DFT results

Compound	System	Theory	Remark	Oxygen-17 quadrupolar coupling C_Q [MHz]	η_Q
amorphous InGaZnO4	O atom (bonded to 2 In and 2 Zn; 2.75 Å from the defect) at an O vacancy holding one H (charge +1; as H on metal; the missing O was bonded to 1 In, 2 Ga and 1 Zn; nearest metals Zn at 2.0 Å, Ga at 2.2 Å, In at 2.3 Å, Zn at 3.3 Å and Ga at 3.4 Å)	DFT (r2SCAN)	such values missed their lab check; a learned potential made the glass; includes a lasting rearrangement of the glass	-2.57	0.79